Calculations on BaNiZnF6 (P312) with WC yield a magnetic moment per atom of 0.2 Bohr magnetons per atom.